First-principles data

Calculations on a Sc_{Zn}^{0} center in orthorhombic ScZnCrO4 (scandium zinc chromium oxide) (space group No. 74) (calculated in a cell of 28 atoms) with r²SCAN (remark: doubtful) yield a total spin magnetic moment of the cell of 0.006 μ_B and a maximum spin magnetic moment on a single atom of 2.741 μ_B.
With HSE03, we obtain for a Be_{Ni} center in L12 Ni3Fe (1/24 substitution) (remark: doubtful) a total spin magnetic moment of the cell of 46.5 μ_B.
Calculations on In substituting for Cd (next to 3 S and 1 Te) in MgCd2STe2 (space group P3m1) (1 in 8) with LDA (remark: doubtful) yield a total spin magnetic moment of the cell of 0.000 μ_B and a maximum spin magnetic moment on a single atom of 0.000 μ_B.
Calculations on Al substituting for Cu in spinel GeCu2O4 (space group I41/amd) (1 in 8) with r²SCAN (remark: doubtful: the moment doesn't fit the electron count, so bands are partly filled on this k-mesh) yield a total spin magnetic moment of the cell of 0.578 μ_B and a maximum spin magnetic moment on a single atom of 0.692 μ_B.
With r²SCAN, we obtain for a Fe_{Co} center in hexagonal HCoOCl (space group No. 186) (12.5% Fe substitution) a total spin magnetic moment of the cell of 25 μ_B and a maximum spin magnetic moment on a single atom of 3.620 μ_B.
Calculations on an As_{O} center (site 1 of 4) in monoclinic strontium dialuminate (SrAl4O7) (space group No. 15) (1/28 substitution) with r²SCAN yield a total spin magnetic moment of the cell of 1 μ_B and a maximum spin magnetic moment on a single atom of 0.343 μ_B.
Calculations on a Cu_{S}^{0} center in orthorhombic Cu3VS2Te2 (space group No. 35) (calculated in a cell of 32 atoms) with GGA-PBEsol yield a total spin magnetic moment of the cell of 1 μ_B and a maximum spin magnetic moment on a single atom of 0.567 μ_B.
With rMS-RPBEl, we obtain for a S_{Br} center in monoclinic Tl5F3Br2 (space group No. 12) (16.7% S substitution) a total spin magnetic moment of the cell of 0.999 μ_B and a maximum spin magnetic moment on a single atom of 0.298 μ_B.
With r2SCAN+rVV10, we obtain for Ge substituting for Ga in BaMnGa3 (space group P4/mmm) (1 in 18) (remark: doubtful) a total spin magnetic moment of the cell of 0.000 μ_B and a maximum spin magnetic moment on a single atom of 2.519 μ_B.
Calculations on a v_{Ca}^{0} center in rhombohedral CaMgTi2O6 (calcium magnesium titanium oxide) (space group No. 146) (calculated in a cell of 40 atoms) with PBEsol+SOC yield a total spin magnetic moment of the cell of 2 μ_B, a maximum spin magnetic moment on a single atom of 0.427 μ_B and a maximum on-site orbital magnetic moment (absolute value) of 0.002 μ_B.
With r2SCAN-L, we obtain for a Ru_{Nb} center in 2H-niobium(IV) selenide (1/8 substitution) (remark: doubtful: a missing or small moment may come from starting with too little spin, or none) a total spin magnetic moment of the cell of 0.036 μ_B and a maximum spin magnetic moment on a single atom of 0.016 μ_B.
Calculations on a Cu_{Mo} center in 2H-molybdenum(IV) sulfide (space group No. 194) (12.5% Cu substitution) with r2SCAN+D3(BJ) (remark: doubtful) yield a total spin magnetic moment of the cell of 0.250 μ_B and a maximum spin magnetic moment on a single atom of 0.062 μ_B.
Calculations on a Re_{Ta} center in β-TaNO (space group No. 14) (1/8 substitution) with rSCAN yield a total spin magnetic moment of the cell of 2 μ_B and a maximum spin magnetic moment on a single atom of 1.492 μ_B.
With GGA-PBEsol, we obtain for W substituting for Si in K2NiF4-type Ca2SiO4 (space group I4/mmm) (1 in 5) a total spin magnetic moment of the cell of 2 μ_B.
Calculations on a neutral I vacancy (site 4 of 4) in TlAlI4 (space group P21/c) (24-atom cell) with GGA-PBEsol yield a total spin magnetic moment of the cell of 1 μ_B and a maximum spin magnetic moment on a single atom of 0.258 μ_B.
Calculations on a v_{Se}^{0} center (next to 2 Ba, 1 Ca and 3 Sr) in monoclinic BaSr2CaSe4 (barium strontium calcium selenide) (space group No. 10) (calculated in a cell of 32 atoms) with GAM yield a total spin magnetic moment of the cell of 0.010 μ_B and a maximum spin magnetic moment on a single atom of 0.000 μ_B.